Calculated properties

| Crystal | System | Functional | Remark | Result |
|---|---|---|---|---|
| C impurity at the coincidence-matched Ir(111)/Ta(110) (bcc) heterointerface | Γ = 1/0.77 atoms/nm², 6:5 interface supercell, twisted by 19.5°, Ta lattice strained 0.8% and -1.3% | r²SCAN | not checked against measurements; an idealized interface, with no sites tried inside the Ta; the conductor would break within itself first | interstitial-solute segregation energy to the Ir fracture surface from bulk iridium (negative for favorable segregation) -2.38 eV |
| unsaturated bond on a Si atom bonded to three C atoms, close to the interface of SiO2 on the polar faces of 4H-SiC, model 3 | 0.6 Å into the 4H-SiC from interface 1, the Si face, (0001), of 4H-SiC against SiO2, total charge +1, reaction: Si-H → bare Si + H in a nearby bond | HISS | one path at one site in one model; the bonds that change differ from those named; the same calculation in HSE06 missed its lab check | energy of the transition state relative to the neutral passivated site alone and a hole at the valence edge of 4H-SiC 1.81 eV; energy of the final state relative to the neutral passivated site alone and a hole at the valence edge of 4H-SiC 0.80 eV |
| aluminum and tantalum co-doped Hf0.5Zr0.5O2, monoclinic P21/c polymorph, 6.25% and 6.25% of cation sites respectively | no applied stress, one SQS realization with cell contents Hf14Zr14Al2Ta2O64 | r2SCAN+rVV10 | - | average transverse effective charge Z*T of Al 3.50 e; average transverse effective charge Z*T of Hf 5.16 e; average transverse effective charge Z*T of Zr 5.24 e; average transverse effective charge Z*T of Ta 6.27 e; average transverse effective charge Z*T of O -2.58 e |
| a single Ru adatom on Cu(100) with In in a quarter of its top layer | - | r2SCAN+rVV10 | this method missed its lab check on metal adatoms; the added element's arrangement is assumed; one such structure, met by chance | E_ads relative to the isolated atom, incorporated or surface-restructured configuration -5.299 eV |